1. (010)-oriented Cu2SnTe3 surface [Imm2], 12.9 Å thick film: r2SCAN+SOC surface formation energy 0.3 J/m²
2. (11-20)-oriented ordered InTe0.5Se0.5 surface [R-3m], 8.5 Å thick film: GAM surface formation energy 0.1 J/m²
3. (110)-oriented full-Heusler ScPd2Sn surface, 11.5 Å thick film: LDA (remark: doubtful: it includes the strain energy of another functional's geometry) surface formation energy 1.4 J/m²
4. (100)-oriented Rb5H3Cl2 surface [C2/m], 18.7 Å thick film: optB88-vdW (remark: doubtful: it includes the strain energy of another functional's geometry) surface formation energy 0.4 J/m²
5. HgZn3S3Te [P3m1], (11-20) surface, 6.0 Å film: r2SCAN+SOC (remark: doubtful: it includes the strain energy of another functional's geometry) surface formation energy 0.3 J/m²
6. MoPd2 [Cmcm], (100) surface, 8.2 Å film: EAM (force field) surface formation energy 1.5 J/m²
7. (10-11)-oriented BaMg2Ag2Ga2 surface [R-3m], 7.8 Å thick film: PET-MAD-S 1.6 (machine-learned potential) surface formation energy 1.0 J/m²
8. (001)-oriented YWN2 surface [Pnma], 15.6 Å thick film: PBEsol surface formation energy 2.4 J/m²
9. (100)-oriented β-RbCrCl3 surface, 12.0 Å thick film: AM05 (remark: not the ground state; doubtful: it includes the strain energy of another functional's geometry) surface formation energy 0.1 J/m²
10. (100)-oriented CrPd8 surface [I4/mmm], 8.2 Å thick film: r2SCAN+rVV10 (remark: not the ground state; doubtful: it includes the strain energy of another functional's geometry) surface formation energy 2.2 J/m²
11. (100)-oriented CaPdMnGe2 surface [I-4m2], 4.1 Å thick film: HSE06 (remark: doubtful: it includes the strain energy of another functional's geometry) surface formation energy 1.0 J/m²
12. Ba2LaAg6 [P6/mmm], (10-10) surface, 7.2 Å film: HSE12s (remark: doubtful: it includes the strain energy of another functional's geometry) surface formation energy 0.6 J/m²
13. (110)-oriented SrGaBi surface [Pnma], 8.4 Å thick film: MACE-MPA-0 (machine-learned potential) surface formation energy 0.5 J/m²
14. (001)-oriented Mo2IrNiGe2 surface [P-4m2], 12.6 Å thick film: MACE-MPA-0 (machine-learned potential) surface formation energy 1.8 J/m²
15. (10-10)-oriented MgCuAs surface [P63mc], 10.6 Å thick film: PBEsol surface formation energy 1.2 J/m²
16. (110)-oriented K3Sb2 surface [C2/c], 19.3 Å thick film: vdW-DF-cx (remark: doubtful: it includes the strain energy of another functional's geometry) surface formation energy 0.3 J/m²
17. (101)-oriented CrIr surface [P4/mmm], 4.3 Å thick film: vdW-DF (remark: doubtful: it includes the strain energy of another functional's geometry) surface formation energy 2.3 J/m²
18. (001)-oriented Co5Pt2 surface [C2/m], 11.4 Å thick film: EAM (force field) surface formation energy 2.7 J/m²
19. (010)-oriented Pd5Au4Ag2 surface [P-1], 14.5 Å thick film: PBEsol surface formation energy 1.6 J/m²
20. (001)-oriented AuInTe2 surface [I-42m], 13.8 Å thick film: LDA (remark: doubtful: it includes the strain energy of another functional's geometry) surface formation energy 0.1 J/m²
21. (11-20)-oriented Pb2CdSnTe4 surface [R3m], 11.2 Å thick film: r2SCAN surface formation energy 0.3 J/m²
22. (11-20)-oriented PdNi2InSb surface [P3m1], 6.3 Å thick film: r2SCAN surface formation energy 1.1 J/m²
23. (110)-oriented ScHf4Zn5 surface [P4/mmm], 9.2 Å thick film: HISS (remark: doubtful: it includes the strain energy of another functional's geometry) surface formation energy 1.9 J/m²
24. (110)-oriented Co3Ni2Si5 surface [P4/mmm], 5.9 Å thick film: HSE06 (remark: doubtful: it includes the strain energy of another functional's geometry) surface formation energy 0.8 J/m²